Computed values

Calculations on an unsupported 6-cation-layer (001) slab cleaved from ferroelectric o-HfO2 (Pca21) (polar axis c, 1×2 cell, with 2 × (OH⁻ added on the positive face and H⁺ added on the negative face), doped with 1 N for O and 1 F for O per 52 Å² cell, dopants in the outermost cation layer at the polarization's negative face) with PBEsol on r2SCAN+rVV10 geometries (remark: not checked against measurements; sensitive to the arrangement of H) yield a change on doping in the vacuum-level step (polarization's positive face minus polarization's negative face) of -0.89 eV.

Calculations on a free-standing (001) film of 6 cation layers cut from polar orthorhombic (Pca21) ZrO2 (polar axis c, 1×2 cell, with 2 × (OH⁻ added on the positive face and H⁺ added on the negative face), doped with 1 Al for Zr and 1 interstitial H per 53 Å² cell, dopants in the outermost cation layer at the polarization's positive face) with r2SCAN on r2SCAN+rVV10 geometries (remark: not checked against measurements; sensitive to the arrangement of H) yield a change on doping in the vacuum-level step (polarization's positive face minus polarization's negative face) of -0.26 eV.

With r2SCAN on r2SCAN+rVV10 geometries, we obtain for an unsupported 6-cation-layer (001) slab cleaved from ferroelectric o-Hf0.5Zr0.5O2 (Pca21) (polar axis c, Hf and Zr in alternate planes, 1×2 cell, with 2 × (OH⁻ added on the positive face and H⁺ added on the negative face), doped with 2 Y for Hf and 1 O vacancy per 53 Å² cell, dopants in the outermost cation layer at the polarization's positive face) (remark: not checked against measurements; includes a lasting rearrangement of the host; sensitive to the arrangement of H) a change on doping in the vacuum-level step (polarization's positive face minus polarization's negative face) of 0.13 eV.

Calculations on an unsupported 6-cation-layer (001) slab cleaved from ferroelectric o-Hf0.5Zr0.5O2 (Pca21) (polar axis c, Hf and Zr in alternate planes, 1×2 cell, with 2 × (OH⁻ added on the positive face and H⁺ added on the negative face), doped with 1 Ge for Hf per 53 Å² cell, dopants in the middle layers) with r2SCAN+rVV10 (remark: not checked against measurements; sensitive to the arrangement of H; its sign can depend on which middle layer the dopants took) yield a change on doping in the vacuum-level step (polarization's positive face minus polarization's negative face) of 0.47 eV.

With PBEsol on r2SCAN+rVV10 geometries, we obtain for an unsupported 6-cation-layer (100) slab cleaved from ferroelectric o-Hf0.5Zr0.5O2 (Pca21) (polar axis c, Hf and Zr in alternate planes, 1×2 cell, bare, doped with 2 Gd for Hf and 1 O vacancy per 51 Å² cell, dopants in the middle layers) (remark: not checked against measurements; the doped film is only metastable; its sign can depend on which middle layer the dopants took) a change on doping in the vacuum-level step (face with the higher vacuum level before doping minus face with the lower vacuum level before doping) of -0.40 eV.

Calculations on an unsupported 6-cation-layer (001) slab cleaved from ferroelectric o-HfO2 (Pca21) (c-axis polarization, 1×2 cell (52 Å²) containing 1 O vacancy and 2 In in place of Hf, the dopants in the outermost cation plane on the P+ side, with 2 OH⁻ adsorbed on P+ and 2 H⁺ on P−) with r2SCAN+rVV10 (remark: not checked against measurements; includes a lasting rearrangement of the host; sensitive to the arrangement of H) yield a change on doping in the vacuum-level step (polarization's positive face minus polarization's negative face) of 0.70 eV.

With r2SCAN on r2SCAN+rVV10 geometries, we obtain for an unsupported 6-cation-layer (100) slab cleaved from ferroelectric o-Hf0.5Zr0.5O2 (Pca21) (polar axis c, Hf and Zr in alternate planes, 1×2 cell, bare, doped with 2 La for Hf and 1 O vacancy per 51 Å² cell, dopants in the middle layers) (remark: not checked against measurements; the doped film is only metastable; its sign can depend on which middle layer the dopants took) a change on doping in the vacuum-level step (face with the higher vacuum level before doping minus face with the lower vacuum level before doping) of -0.74 eV.

Calculations on a free-standing (001) film of 6 cation layers cut from polar orthorhombic (Pca21) HfO2 (polar axis c, 1×2 cell, with 2 × (OH⁻ added on the positive face and H⁺ added on the negative face), doped with 1 La for Hf and 1 F for O per 52 Å² cell, dopants in the outermost cation layer at the polarization's negative face) with LDA on r2SCAN+rVV10 geometries (remark: not checked against measurements; sensitive to the arrangement of H) yield a change on doping in the vacuum-level step (polarization's positive face minus polarization's negative face) of 0.21 eV.